Computed values

ordered ZnSe0.25S0.25Te0.5 [I-4] by r²SCAN -> mixing energy relative to Zn2SeTe and Zn2STe in the I-42d structure 1.221 meV/atom